Simulation summary

Compound, Space group, Case, Functional, Remark, Result
orthorhombic O₂SZn₃, "Imm2, #44", under an applied pressure of 3 GPa, DFT-LDA, doubtful, mh* (harmonic average over directions) 0.367 m₀
pre-perovskite PbTiO3, I4/m, "+2% uniaxial strain along [001], other dimensions held", DFT (PBE), -, mh* (harmonic average over directions) 1.184 m₀; strain energy 3.302 meV atom⁻¹; uniaxial tensile stress (negative in compression) 3.380 GPa
C₂NbSb, -, "isolated sheet, -2.4% in-plane uniaxial strain perpendicular to the shortest lattice vector", PBE+SOC, -, mh* (harmonic average over directions) 0.602 m₀
BaSc2SnO6, R32, -, vdW-DF-C09, doubtful, mh* (harmonic average over directions) 1.833 m₀
rhombohedral SrTiO₃ (strontium titanium trioxide), "R3m, #160", -, DFT (PBEsol), -, mh* (harmonic average over directions) 1.108 m₀
trigonal GaIn₃N₄, "P3m1, #156", -, r2SCAN meta-GGA, doubtful: the gap is so narrow that the bands may be inverted, mh* (harmonic average over directions) 0.116 m₀
vacancy-ordered double perovskite potassium hexabromoselenate(IV), -, -, r2SCAN+rVV10, doubtful, mh* (harmonic average over directions) 1.167 m₀
trigonal Al₂GaN₃, "P3m1, #156", +1.5% shear deformation between [11-20] and [1-100], DFT (PBE), -, mh* (harmonic average over directions) 0.612 m₀; strain energy 1.031 meV atom⁻¹; shearing stress 1.922 GPa
orthorhombic C₂Si₅, "Imma, #74", -, DFT (PBE), -, mh* (harmonic average over directions) 0.346 m₀
ZnAl2O4 spinel, Fd-3m, -, GLLB-SC, doubtful, mh* (harmonic average over directions) 0.999 m₀
rhombohedral PbSb₂O₆ (lead metaantimonate), "R-3m, #166", -, DFT (PBEsol), doubtful, mh* (harmonic average over directions) 2.818 m₀
Ge5SiN8, R-3m, -, DFT (PBE), -, mh* (harmonic average over directions) 0.781 m₀
PbSnI4, R-3m, +1.5% biaxial strain in the (0001) plane, rev-vdW-DF2, -, mh* (harmonic average over directions) 0.896 m₀; strain energy 1.531 meV atom⁻¹; mean in-plane stress (negative in compression) 0.386 GPa
tetragonal NbO₈ScSi₂, "I-4m2, #119", "(110) biaxial strain, ε = -2.4%", r2SCAN meta-GGA, -, mh* (harmonic average over directions) 2.361 m₀; strain energy 14.49 meV atom⁻¹; mean in-plane stress (negative in compression) -9.129 GPa
monoclinic S₅Se₃W₄, "Cm, #8", [001] axis strained uniaxially by +0.5%, GFN1-xTB (tight binding), doubtful, mh* (harmonic average over directions) 1.268 m₀
orthorhombic Al₄As₂PSb, "Pmm2, #25", "(001) biaxial strain, ε = +3%", DFT-LDA, doubtful, mh* (harmonic average over directions) 0.413 m₀
monoclinic Ge₂N₈SiSn₃, "Pm, #6", -, mBJ, doubtful, mh* (harmonic average over directions) 2.323 m₀
rhombohedral C₂HfSi, "R3m, #160", [1-100] axis strained uniaxially by +1%, DFT (PBE), doubtful, mh* (harmonic average over directions) 1.100 m₀
rhombohedral AlCdInO₄, "R3m, #160", [0001] axis strained uniaxially by -2%, DFT (PBE), doubtful: the differences between the cells may be largely numerical noise or rounding, mh* (harmonic average over directions) 3.242 m₀
rhombohedral CuInO₂ (copper indium oxide), "R-3m, #166", cell parameters taken from CuRhO₂, vdW-DF-cx, doubtful, mh* (harmonic average over directions) 1.746 m₀
trigonal C₆GeSi₅, "P31m, #157", "(10-10) biaxial strain, ε = +0.5%", DFT (PBE), -, mh* (harmonic average over directions) 0.645 m₀; strain energy 0.658 meV atom⁻¹; mean in-plane stress (negative in compression) 2.586 GPa
Li2NbAsO6, R3, -, r2SCAN meta-GGA, doubtful, mh* (harmonic average over directions) 3.528 m₀
HfSe₄Zr, -, isolated sheet, GLLB-SC, -, mh* (harmonic average over directions) 0.209 m₀
berlinite AlPO4, P3221, at 10 GPa, DFT (PBE), doubtful, mh* (harmonic average over directions) 4.622 m₀
hexagonal AlCu₂InO₄, "P-6m2, #187", under an applied pressure of 4 GPa, PBE+D3, doubtful: the differences between the cells may be largely numerical noise or rounding, mh* (harmonic average over directions) 1.521 m₀
NaGaTe2, I-42d, -, r2SCAN meta-GGA, -, mh* (harmonic average over directions) 0.418 m₀
rhombohedral Ge₄SSnTe₄, "R3m, #160", -, DFT-LDA, doubtful, mh* (harmonic average over directions) 0.186 m₀
trigonal AlGaN₂, "P3m1, #156", "(0001) biaxial strain, ε = +3%", vdW-DF2, -, mh* (harmonic average over directions) 0.591 m₀
tetragonal MgO₆Sn₅, "P4mm, #99", "(001) biaxial strain, ε = +0.75%", vdW-DF-cx, -, mh* (harmonic average over directions) 1.543 m₀
orthorhombic GeO₆Si₂, "C222, #21", "(001) biaxial strain, ε = -2%", r2SCAN meta-GGA, doubtful, mh* (harmonic average over directions) 2.432 m₀
trigonal AlAs₂Ga, "P3m1, #156", -, DFT (PBE), -, mh* (harmonic average over directions) 0.143 m₀
monoclinic Al₂LiNaO₄, "Pc, #7", "(100) biaxial strain, ε = +1%", DFT (PBE), -, mh* (harmonic average over directions) 2.843 m₀; strain energy 0.513 meV atom⁻¹; mean in-plane stress (negative in compression) 0.823 GPa